Computed values

LDA gives the (0001) facet of Mo2 W1 (P-3m1) (d_slab = 8.2 Å) an electron work function of 4.38 eV. LDA gives Cd substituting for Sc in a sheet of ScBiSb2Se6 (1 in 4) (remark: doubtful) an electron work function of 5.98 eV.